rhombohedral MgSe [R3m] by DFT (PBE) => static dielectric constant 7.3
rock-salt TiN [Fm-3m], -1% uniaxial strain along [001] by WC => density of states within about 0.2 eV of the Fermi level 0.417 states/eV per atom, mean Fermi velocity 7.118 10⁵ m/s